Calculated properties

gaseous Fe(CO)3, name: tricarbonyliron by binary-encounter-Bethe (BEB) theory on Hartree-Fock orbitals with an ωB97M-V threshold (remark: not checked against measurements; Hartree-Fock's electronic state may differ from DFT's) → electron-impact ionization rate coefficient (Maxwellian electrons, kT = 2 eV) 4.8e-16 m³/s, electron-impact ionization rate coefficient (Maxwellian electrons, kT = 3 eV) 2.5e-15 m³/s, electron-impact ionization rate coefficient (Maxwellian electrons, kT = 5 eV) 1.2e-14 m³/s, electron-impact ionization rate coefficient (Maxwellian electrons, kT = 10 eV) 6e-14 m³/s
amorphous InGaZnO4 (a-InGaZnO4), Ga atom (with a share of the trapped electrons; neighbours O at 1.88, 1.99, 2.09 and 2.11 Å; nearest metal Zn at 2.41 Å; 4.67 Å from the defect) at interstitial H (charge -1; as a hydroxyl; nearest metals Zn at 2.5 Å, Zn at 2.6 Å, In at 2.6 Å, In at 2.8 Å and Ga at 2.9 Å) by DFT-r2SCAN (remark: not checked against measurements; a learned potential made the glass; metals trap two of the electrons, and in HSE06 such forms are almost never as stable as charge +1; includes a lasting rearrangement of the glass; without the cell's charged background, about 0.2 eV higher per unit of positive charge; with the core hole its sign may differ) → initial-state Ga 1s binding-energy shift (relative to its element's mean in the defect-free film) -0.12 eV, initial-state Ga 1s binding-energy shift (relative to the same atom without the defect) -0.01 eV